Computed values

Calculations on LiYPt2Ge2 [P-3m1] with DFT (r2SCAN) yield a dNN(Pt–Ge) of 2.48 Å, a dNN(Li–Ge) of 2.79 Å and a dNN(Y–Pt) of 3.14 Å.
With r2SCAN+rVV10, we obtain for YAgSnTe₃ [P2₁/m, No. 11] a dNN(Ag–Te) of 2.80 Å, a dNN(Y–Te) of 3.07 Å and a dNN(Sn–Te) of 3.24 Å.
Calculations on Li₂SrNb₂O₇ [Cmcm, No. 63] with DFT (r2SCAN) yield a dNN(Nb–O) of 1.86 Å, a dNN(Li–O) of 2.01 Å and a dNN(Sr–O) of 2.52 Å.
Calculations on LaRu₂Ga₂C [P4/mmm, No. 123] with DFT (r2SCAN) yield a dNN(Ru–C) of 2.06 Å, a dNN(Ru–Ga) of 2.58 Å and a dNN(La–C) of 2.85 Å.
With DFT (r2SCAN), we obtain for G-phase Ta₆Fe₁₆Si₇ a dNN(Fe–Si) of 2.31 Å and a dNN(Ta–Fe) of 2.75 Å.
Calculations on Cs₂RbTlCl₄ [P2/m, No. 10] with r2SCAN+rVV10 yield a dNN(Tl–Cl) of 3.24 Å, a dNN(Rb–Cl) of 3.26 Å and a dNN(Cs–Cl) of 3.42 Å.
With DFT (r2SCAN), we obtain for Th₂S₅ [Pbcn, No. 60] a S–S nearest-neighbor distance of 2.14 Å and a dNN(Th–S) of 2.88 Å.
Calculations on ZrAuSn₂ [P4/nmm, No. 129] with DFT (r2SCAN) yield a dNN(Au–Sn) of 2.84 Å, a Sn–Sn nearest-neighbor distance of 2.99 Å and a dNN(Zr–Sn) of 3.05 Å.
Calculations on C₁₅H₁₇N₃O₂ [P-1, No. 2] with r2SCAN+rVV10 yield a dNN(C–H) of 1.08 Å, a dNN(C–O) of 1.22 Å, a C–C nearest-neighbor distance of 1.33 Å and a dNN(C–N) of 1.36 Å.
Calculations on AgGeTeS [Cm, No. 8] with r2SCAN+rVV10 yield a dNN(Ge–S) of 2.21 Å, a dNN(Ag–S) of 2.59 Å and a dNN(Ge–Te) of 2.73 Å.
Calculations on Cs3KIn2Cl6 [C2/m] with r2SCAN+rVV10 yield a dNN(K–Cl) of 3.14 Å, a dNN(In–Cl) of 3.20 Å and a dNN(Cs–Cl) of 3.41 Å.
With DFT (r2SCAN), we obtain for CrFePd₆ [P4/mmm, No. 123] a dNN(Fe–Pd) of 2.71 Å, a Pd–Pd nearest-neighbor distance of 2.71 Å and a dNN(Cr–Pd) of 2.75 Å.